DFT results

Crystal & Symmetry & System & Method & 50% thermal conductivity accumulation frequency at 100 nm grain size [cm^-1] & 90% thermal conductivity accumulation frequency at 100 nm grain size [cm^-1] \\
\hline
ordered Mg$_{0.5}$Zn$_{0.5}$Te & P3m1 & at T = 300 K & r²SCAN+rVV10 & 50 & 86 \\
NaZn(CO3)(OH) & Pc & at 300 K & r2SCAN meta-GGA & 66 & 204 \\
ilmenite cadmium titanium oxide & R-3 & at T = 600 K & r2SCAN meta-GGA & 66 & 309 \\
Ca$_{2}$ZnMoO$_{6}$ & P2$_{1}$/c & at T = 300 K & r2SCAN meta-GGA & 86 & 253 \\
NaAlW2O8 & C2/c & at 300 K & r2SCAN meta-GGA & 57 & 316 \\
Ba2SrBi2 & P-3m1 & at 300 K & r²SCAN+rVV10 & 31 & 80 \\
AgMg$_{2}$InSe$_{4}$ & Cm & at T = 300 K & r²SCAN+rVV10 & 59 & 101 \\
TiP2S8 & P-4n2 & at 300 K & r²SCAN+rVV10 & 40 & 96 \\